Calculated properties

RuCo2Ga in Fm-3m was studied in HSE06, where its formation energy per atom equals -0.25 eV/atom. Within HSE06, ScZrRh6 in P4/mmm (remark: doubtful: it includes the strain energy of another functional's geometry) is found to have a formation energy per atom of -0.83 eV/atom. Ga2Al2AsSb3 in R3m was studied in MS-B86bl, where its formation energy per atom equals -0.19 eV/atom. Within HSE06, Sr3Cu2AgAs3 in R32 is found to have a formation energy per atom of -0.89 eV/atom. TaMoW3 in I4mm was studied in LDA, where its formation energy per atom equals -0.08 eV/atom. Within PET-OMat-S (machine-learned potential), NbAu in Pmma is found to have a formation energy per atom of -0.12 eV/atom. Within r2SCAN, Cd2Sn2ZnSe5 in R3m is found to have a formation energy per atom of -0.52 eV/atom. Within PET-OMat-S (machine-learned potential), Ti2InC in R3m is found to have a formation energy per atom of -0.69 eV/atom. YAgS2 in P212121 was studied in HSE06, where its formation energy per atom equals -1.55 eV/atom. Within SG4, PbSn3Te4 in Cmmm is found to have a formation energy per atom of -0.32 eV/atom. Cs2SrMnBr6 in Fm-3m was studied in r2SCAN, where its formation energy per atom equals -2.05 eV/atom. Hf2Zr3NbN6 in P-62m was studied in r2SCAN, where its formation energy per atom equals -1.78 eV/atom. Within optB88-vdW, ZrNbRu2 in P4/mmm is found to have a formation energy per atom of -0.43 eV/atom. NbMoN in P4/nmm was studied in SevenNet-l3i5 (machine-learned potential), where its formation energy per atom equals -0.75 eV/atom. Ba2Au in Amm2 was studied in LAK (remark: doubtful: it includes the strain energy of another functional's geometry), where its formation energy per atom equals -0.59 eV/atom. Within MACE-MPA-0 (machine-learned potential), Ti5Ru in Cmmm is found to have a formation energy per atom of -0.26 eV/atom. InCuSn in F-43m was studied in WC, where its formation energy per atom equals -0.04 eV/atom. MgCdSSe in P6_3mc was studied in BEEF-vdW, where its formation energy per atom equals -1.02 eV/atom. Zn2ScNO2 in Cmc2_1 was studied in r2SCAN+rVV10, where its formation energy per atom equals -1.84 eV/atom. Within PBEsol, CaLaCoGa in F-43m (remark: not the ground state) is found to have a formation energy per atom of -0.07 eV/atom. Sb2S2Te in C2/m was studied in HSE06+D3(BJ) (remark: doubtful: it includes the strain energy of another functional's geometry), where its formation energy per atom equals -0.15 eV/atom. thortveitite-type Ca2As2O7 was studied in MACE-MPA-0+D3(BJ) (machine-learned potential), where its formation energy per atom equals -2.29 eV/atom. Within PET-OMat-S (machine-learned potential), MgB2C2 in Pnnm is found to have a formation energy per atom of -0.18 eV/atom. Within SCAN, RuPtCuAl in Pmmm (remark: doubtful: it includes the strain energy of another functional's geometry) is found to have a formation energy per atom of -0.51 eV/atom.